First-principles data

At the MS2 level, BaAgIn6 [P4/mmm] (remark: doubtful: it includes the strain energy of another functional's geometry) shows a formation energy from the elements of -0.30 eV atom⁻¹.
At the HSE06 hybrid DFT level, GaB3N2P2 [Pm] (remark: doubtful: it includes the strain energy of another functional's geometry) shows a formation energy from the elements of -0.21 eV atom⁻¹.
According to DFT (PBEsol), Zr3Ti2VNi2 [C2] has a formation energy from the elements of -0.09 eV atom⁻¹.
According to rev-vdW-DF2, hexagonal Hf6Bi2As [No. 189] (remark: doubtful: it includes the strain energy of another functional's geometry) has a formation energy from the elements of -0.29 eV atom⁻¹.
At the MACE-MPA-0+D3(BJ) (machine-learned potential) level, zircon-type LuAsO4 shows a formation energy from the elements of -2.64 eV atom⁻¹.
According to DFT (PBEsol), orthorhombic Mn3Al3SiGe2 [No. 39] has a formation energy from the elements of -0.32 eV atom⁻¹.
According to HSE06 hybrid DFT, rhombohedral ZnHfO3 [No. 148] (remark: doubtful: it includes the strain energy of another functional's geometry) has a formation energy from the elements of -2.77 eV atom⁻¹.
At the optB86b-vdW level, trigonal Ce2ZrO6 [No. 164] (remark: doubtful: it includes the strain energy of another functional's geometry) shows a formation energy from the elements of -3.65 eV atom⁻¹.
According to N12, double perovskite Ca2CoTeO6 (spins ferromagnetic) (remark: doubtful: it includes the strain energy of another functional's geometry) has a formation energy from the elements of -1.85 eV atom⁻¹.
At the r2SCAN meta-GGA level, trigonal Rh5Co [No. 164] (remark: doubtful: it includes the strain energy of another functional's geometry) shows a formation energy from the elements of 0.03 eV atom⁻¹.
According to SevenNet-l3i5 (machine-learned potential), orthorhombic La2LuSn2 [No. 71] has a formation energy from the elements of -0.71 eV atom⁻¹.
According to PET-OMat-S (machine-learned potential), V12W2SiGe [Fm-3] has a formation energy from the elements of -0.18 eV atom⁻¹.
At the DFT (PBEsol) level, tetragonal Hf8Pt [No. 139] shows a formation energy from the elements of -0.14 eV atom⁻¹.
According to DFT (PBEsol), trigonal V2Cu [No. 164] has a formation energy from the elements of 0.19 eV atom⁻¹.
At the PET-MAD-S 1.6 (machine-learned potential) level, hexagonal ZrIrSi [No. 189] shows a formation energy from the elements of -1.06 eV atom⁻¹.
At the DFT (PBEsol) level, hexagonal Li3PdGa2Al3 [No. 189] shows a formation energy from the elements of -0.41 eV atom⁻¹.